Calculations on a polar o-phase (Pca21) ZrO₂ (011) film with 8 layers of metal ions and vacuum on both sides (slab at +1.5% equibiaxial strain, polar axis along [001], coverage of 1 OH⁻ (positive face) and 1 H⁺ (negative face) per 39 Å²) with r2SCAN+rVV10 (remark: not checked against measurements) yield a percentage change from bulk in the separation of cation layers 1 and 2 (labelled from the positively polarised face) of -23.5 %, a percentage change from bulk in the separation of cation layers 2 and 3 (labelled from the positively polarised face) of 11.9 %, a percentage change from bulk in the separation of cation layers 3 and 4 (labelled from the positively polarised face) of -4.0 %, a percentage change from bulk in the separation of cation layers 4 and 5 (labelled from the positively polarised face) of 3.5 %, a percentage change from bulk in the separation of cation layers 5 and 6 (labelled from the positively polarised face) of -3.4 % and a percentage change from bulk in the separation of cation layers 6 and 7 (labelled from the positively polarised face) of 6.0 %.